First-principles data

[DFT-r2SCAN] Sr₄MnRh₄Cu intermetallic [P2/m, monoclinic]: net magnetic moment = 0.00 μB/atom
[DFT-r2SCAN] lanthanum manganese titanium oxide LaMnTi₂O₆ [P4₂/nmc, tetragonal] (remark: the magnetic order is undecided): net magnetic moment = 0.10 μB/atom
[DFT-r2SCAN] lutetium bismuth oxide LuBi₃O₆ [R3̄, rhombohedral]: net magnetic moment = 0.00 μB/atom
[DFT-r2SCAN] B₂N₈Zn₉ [P2₁3, cubic]: net magnetic moment = 0.00 μB/atom
[r²SCAN+rVV10] magnesium beryllium selenide MgBeSe₂ [I4̄2d, tetragonal]: net magnetic moment = 0.00 μB/atom
[DFT-r2SCAN] Ge₂SbTeTi₂ [P4/nmm, tetragonal]: net magnetic moment = 0.00 μB/atom
[DFT-r2SCAN] B₂BeGeN₄ [I4̄, tetragonal]: net magnetic moment = 0.00 μB/atom
[DFT-r2SCAN] TiVAl₂ intermetallic [I4/mmm, tetragonal]: net magnetic moment = 0.09 μB/atom
[DFT-r2SCAN] copper selenide Cu₂₇Se₁₆ [Pmm2, orthorhombic]: net magnetic moment = 0.00 μB/atom
[DFT-r2SCAN] B₂CMn₂Y [I4/mmm, tetragonal]: net magnetic moment = 0.00 μB/atom
[DFT-r2SCAN] Lu3BiO6 [Ia-3]: net magnetic moment = 0.00 μB/atom
[r²SCAN+rVV10] H-LaBO3 [P21/m]: net magnetic moment = 0.00 μB/atom
[DFT-PBEsol] Ti7In2B12 [P-6m2]: net magnetic moment = 0.00 μB/atom
[DFT-r2SCAN] ZnP2 [P21/c]: net magnetic moment = 0.00 μB/atom
[DFT-r2SCAN] HfV₂Ga₄ intermetallic [I4/mmm, tetragonal]: net magnetic moment = 0.00 μB/atom
[r²SCAN+rVV10] NbIn intermetallic [P4/nmm, tetragonal]: net magnetic moment = 0.00 μB/atom